When a nitrogen-for-oxygen substitution (N(O)) in quartz (silica) (P3221) (C1-symmetric defect with net charge +1) is calculated with PBEsol at r²SCAN's lattice, the mean distance from N to 2 Si neighbours (for the defect's N) is 1.761 Å. We ran r²SCAN on S on O's site in HfO2 (Pca21) (on the 4a site with 3 Hf + 1 O neighbours at a mean 2.21 Å) (remark: this charge state isn't settled) and found that its Bader charge of the S atom (defect charge -2) is -1.18 e and its Bader charge of the S atom (defect charge -4) is -1.20 e. When an O atom (bonded to 2 In and 1 Zn; 3.05 Å from the defect) at an O vacancy holding one H (charge +1; as H on metal; the missing O was bonded to 2 Ga and 1 Zn; nearest metals Ga at 1.7 Å, Zn at 1.8 Å, Ga at 2.1 Å, Zn at 3.6 Å and In at 3.6 Å) in amorphous InGaZnO4 (cooled at 3 K/ps) is calculated with HSE06 on r²SCAN geometries (remark: such values missed their lab check; a learned potential made the glass; includes a lasting rearrangement of the glass), the quadrupole coupling C_Q of ¹⁷O is 6.27 MHz. When one Cr atom on suspended single-layer 1H-WSe2 with a vacancy cluster of one W plus three nearest-neighbour Se atoms, cut from the top face (at the top of the penetration barrier) is calculated with r²SCAN+rVV10, the height above the sheet's mid-plane is -0.28 Å, the Bader charge of Cr is 0.86 e, the Hirshfeld moment of Cr is 3.17 μB, the net spin moment is 2 μB, the shortest Cr-Se distance is 2.41 Å and the shortest Cr-W distance is 2.95 Å. We ran rev-vdW-DF2 on Mo(OH)Cl4 on tetragonal MoSi2(112) with Si termination and found that its net Bader charge on the adsorbate is -2.13 e, its work function change on adsorption (one adsorbate per 1.24 nm²) is 0.53 eV and its highest harmonic wavenumber of the adsorbate is 3558 cm-1. We ran r²SCAN+rVV10 on the reaction C2H4(g) → C2H4* (addition to dangling bonds; one C atom bonds to each site) at the two atoms of one dimer (bare Si and bare Si) on clean Si(001)-(2×1) surface (surface supercell of 2.36 nm²) (remark: not checked against measurements) and found that its adsorption energy before reaction (negative if bound) is -0.86 eV and its reaction energy (from the separated reactants to the product) is -2.34 eV. We ran r²SCAN+rVV10 on a Cl atom (in Cl3Si; bonded to Si) of the adsorbed product of the step O-H* + SiCl4 → O-SiCl3* + HCl on surface-hydroxylated m-ZrO2(-111) (4.5 OH_br/nm²) (adsorption density 0.75 nm⁻²) (remark: the product may have lower forms) and found that its bond length Cl-Si is 2.03 Å and its height above the adsorbate-free surface's top heavy atom is 3.4 Å. We ran r²SCAN on r²SCAN+rVV10 geometries on reacted NH (turned into NH2 (with H from the slab, on Ru)) on Ru(0001), with a full layer of H in fcc hollows (coverage 0.99 per nm²) (remark: other products may be lower) and found that its work function with the adsorbate is 4.51 eV. We ran LC-ωPBE-D3(BJ)/SMD//B3LYP-D4 on the Ge–Si oxidation reaction between HO2⁻ and the GeH(SiH3)F–SiH3 molecular cluster model of SiGe in aqueous solution (stepwise oxidation mechanism, 3 additional explicit waters, etchant concentration 1 mol/L) (remark: this method missed its lab check; no saddle was found, so a constrained structure stands in for it) and found that its Gibbs energy of the first transition state relative to the separated reactants (Ge-O forms, 25 °C) is 25.5 kJ/mol. We ran RPBE//rev-vdW-DF2 on SiCl2 on Si-precovered Mo(110) (14.3 Si/nm²) (A = 1.12 nm²) (remark: the same calculation in rev-vdW-DF2 missed its lab check on clean surfaces; the surface itself rearranges; the layer rearranges into a higher form than its reference, and a lower one may exist) and found that its adsorption energy (negative if bound) is -0.98 eV and its change in adsorption energy from the clean surface (positive if weaker) is 1.13 eV. We ran HISS on V_O–F complex near the a-HfO2/a-InGaZn4O7 interface (at a depth of 1.8 Å in amorphous InGaZn4O7 from interface 1) (remark: one site in one model; shallow levels aren't counted) and found that its stable charge across the gap of amorphous InGaZn4O7 is 1 e. We ran RPBE ΔSCF on r²SCAN+rVV10 geometries on a C atom (in C6H18N3Si; bonded to 3 H and N; one of 6 alike) of reacted SiH(NMe2)3 (split into C6H18N3Si (on Al and Ni) and H (on Ni)) on bare NiAl(110) (coverage 1.08 per nm²) (remark: its lab check passed, but had no case like this; other products may be lower; the hole is probably overscreened in this small cell) and found that its core-level C 1s binding energy (from the Fermi level, calibrated to one measured line) is 285.83 eV. We ran HSE06-D3(BJ)//r²SCAN+rVV10 on the reaction N-H* + HfI4 → N-HfI3* + HI on a-Si3N4 with an areal density of 4.3 per nm² for NH2 and 4.3 per nm² for NH (supercell area of 1.16 nm²) (remark: not checked against measurements; its edge-sharing tetrahedra may be unusually reactive; one patch of a glass that a learned potential made; other bonds change too; the adsorbed by-product has given its proton to another atom; the slab has a lower form) and found that its reaction energy (from the separated reactants to the adsorbed products) is -2.54 eV and its desorption energy of the gaseous product is 1.17 eV. When the C PKA in silicon carbide (F-43m) (primary knock-on atom with 4 bonds to Si, directed along [0.32 -0.48 1], 26° from head-on with a bonded neighbor, aimed 0.8 Å wide of the Si atom 1.7 Å ahead, 184-atom system at 0 K) is calculated with r²SCAN molecular dynamics, the farthest excursion of the struck atom (after a recoil of 39.1 eV) is 4.82 Å and the farthest excursion of the struck atom (after a recoil of 42.8 eV) is 5.67 Å. We ran rev-vdW-DF2 with HSE06 band edges on a boron interstitial defect (B(i)) in ferroelectric lithium niobate (Δμi = 0 for all elements, relative to the elemental phases) (remark: a lower state may be missing; not checked against measurements) and found that its formation energy with Fermi level in mid gap is -3.30 eV and its most stable charge with Fermi level in mid gap is 3 e. We ran rev-vdW-DF2 on r²SCAN+rVV10 geometries on the reaction Si-O + H2 → Si-H + H-O of one molecule with one Si-O bond in amorphous silicon oxyfluoride (SiOF) whose F atomic fraction is 7% (represented by Si36F8O68) (attack on Si bonded to 4 O, cleaving one typical 1.62 Å bond to O that bridges 2 Si at 128°) (remark: the same calculation in r2SCAN+rVV10 missed its lab check on reaction energies; the glass is a bond-switching model) and found that its reaction energy (from the free gas and the empty glass, negative if favourable) is 1.10 eV. When the reaction Si-H + H2O → Si-OH + H2 of one molecule with one Si-H bond in amorphous H12Si108 (a-Si:H, 10 at.% H) (at one 1.49 Å bond picked as typical, with the attacked Si bonded to H at 1.49, H at 1.49, Si at 2.34 and Si at 2.36 Å, and the leaving H to 1 Si, with the molecule beside it, before it reacts) is calculated with r²SCAN+rVV10 (remark: a learned potential made the glass), the Bader charge of the attacked Si is 1.23 e, the Bader charge of the leaving H is -0.64 e, the Bader charge of the molecule's O is -1.28 e and the Bader charge of the transferred H is 0.61 e. We ran r²SCAN on Fe on Si's site in Si2ON2 (Cmc21) and found that its Bader charge of the Fe atom (defect charge 0) is 1.69 e, its Bader charge of the Fe atom (defect charge -1) is 1.67 e and its Bader charge of the Fe atom (defect charge -2) is 1.30 e. When hexagonal rhenium diboride (cell and coordinates from the r²SCAN meta-GGA) is calculated with r²SCAN + Boltzmann transport with a constant relaxation time (remark: this method missed its lab check on Hall coefficients for a constant mean free path; the mean Hall coefficient's sign depends on the scattering that is assumed; so anisotropic that a polycrystal's value can lie far from the mean), the ordinary weak-field Hall coefficient at 295 K (negative if electron-like) (field along a) is 0.851 ×10⁻¹⁰ m³/C, the ordinary weak-field Hall coefficient at 295 K (negative if electron-like) (field along c) is -2.48 ×10⁻¹⁰ m³/C and the ordinary weak-field Hall coefficient at 295 K (negative if electron-like) (averaged over directions) is -0.260 ×10⁻¹⁰ m³/C. We ran transition-state theory on rev-vdW-DF2//r²SCAN+rVV10 on the reaction Ru(dmbd)(CO)3 → Ru(dmbd)(CO)2* + CO* (Ru(dmbd)(CO)3 = tricarbonyl(2,3-dimethylbutadiene)ruthenium) at a full inhibitor layer of ethanol (bound by EtOH → C2H5O* + ½ H2; 4.7 per nm²) on Cu(111) (clean surface) (1.48 nm² supercell, gas pressure 10 Pa) (remark: not checked against measurements; from a constrained structure, not a true saddle; the inhibitors move aside, over an unknown barrier; the product can fall back, so it assumes a further step that takes 1 s; with estimated vibrations) and found that its log10 of the net rate per site in s⁻¹, ignoring competing reactions (150 °C) is -28.8, its log10 of the net rate per site in s⁻¹, ignoring competing reactions (250 °C) is -26.4 and its log10 of the net rate per site in s⁻¹, ignoring competing reactions (350 °C) is -24.8. We ran r²SCAN+rVV10 on an adsorbed Ru monomer on a pseudomorphic Ag double layer on W(110) (remark: the adatom is partly embedded, or the surface buckles under it; probably depends on the cell's size; the added element's arrangement is assumed) and found that its energy change on exchange with a surface atom is -0.945 eV. When the gas-phase reaction Ru(EtCp)(dmpd) + H2O → Ru(dmpd)(OH) + EtCpH (dmpd: 2,4-dimethylpentadienyl) is calculated with PBE0-D3(BJ) (remark: not checked against measurements), the reaction enthalpy at 298 K is 219.5 kJ/mol and the reaction entropy at 298 K and 1 bar is 51 J/(mol K). We ran r²SCAN on an In atom (bonded to 5 O at 2.06 to 2.27 Å) in amorphous In-Ga-Zn oxide (In:Ga:Zn = 5:1:3) (defect-free, quenched sample 2) (remark: such values missed their lab check, which had only other elements; a learned potential made the glass) and found that its quadrupole coupling C_Q of ¹¹⁵In is 216 MHz and its field-gradient asymmetry η is 0.52. When erbium-doped wurtzite AlN (33.3% of cation sites) (stress-free, Al32Er16N48 SQS supercell, one configuration) is calculated with LDA, the longitudinal sound speed along c at open circuit is 6.63 km/s.